DFT results

We ran DFT-r2SCAN on CsRbKBi in F-43m and found that its volume per atom is 44.6 Å^3/atom.